First-principles data

With optB88-vdW//rev-vdW-DF2, we obtain for the step WCl6* + Si* → WCl5* + SiCl* on Si-terminated tetragonal WSi2(112) at a pre-existing Si coverage of 14.5 per nm² (1.24 nm² cell) (remark: the same calculation in rev-vdW-DF2 missed its lab check on clean surfaces' barriers; the surface itself rearranges; the layer rearranges into a lower form than its reference; the search may have missed a lower arrangement of the layer) an activation energy of the reverse reaction from the separately adsorbed products of 2.48 eV.
Calculations on the reaction Ru(Cp)* → Ru(cyclo[CCHCHCHCH])* + H* on Ru(0001) precovered with 3.9 O per nm² (1.02 nm² cell) with optB88-vdW//rev-vdW-DF2 (remark: the same calculation in rev-vdW-DF2 missed its lab check on clean surfaces' barriers; an adsorbate's ring lies on the surface, and has nearly left its metal) yield an activation energy of the reverse reaction from the separately adsorbed products of 0.35 eV.
With rev-vdW-DF2, we obtain for SiHCl3* → SiHCl2* + Cl* on CoSi(100) (Co/Si-terminated) with 3.2 nm⁻² of preadsorbed N,N'-dimethylacetamidinate (1.56 nm² cell, Me-amd: N,N'-dimethylacetamidinate) (remark: this method missed its lab check on clean surfaces' barriers; the layer rearranges into a lower form than its reference; the layer has a lower arrangement that the search missed; the barrier may be too low, as DFT didn't follow the whole path) an activation energy of the reverse reaction from the separately adsorbed products of 1.12 eV.
Calculations on the reaction N2O* → N2* + O* on Mo(110) precovered with 2.7 CH2CHCH2 per nm² (1.12 nm² cell) with RPBE//rev-vdW-DF2 yield an activation energy of the reverse reaction from the separately adsorbed products of 3.02 eV and an E_TS relative to the gas-phase reactant of -1.97 eV.
Calculations on the reaction NiCl2* + H* → NiCl* + HCl* on Ni-terminated δ-Ni2Si(100) (axes b < a < c) precovered with 11.5 H per nm² (1.05 nm² cell) with rev-vdW-DF2 (remark: this method missed its lab check on clean surfaces' barriers; an adsorbed state may be short-lived; the layer rearranges into a higher form than its reference, and a lower one may exist; the path's real top is probably higher; only an estimate, as no saddle converged) yield an activation energy of the reverse reaction from the separately adsorbed products of 0.70 eV.
With rev-vdW-DF2, we obtain for the reaction AlH(CH3)2* → AlH(CH3)* + CH3* on Al/Ni-terminated NiAl(110) precovered with 2.4 (Cp) per nm² (1.64 nm² cell) (remark: this method missed its lab check on clean surfaces' barriers; the search may have missed a lower arrangement of the layer) an activation energy of the reverse reaction from the separately adsorbed products of 0.29 eV.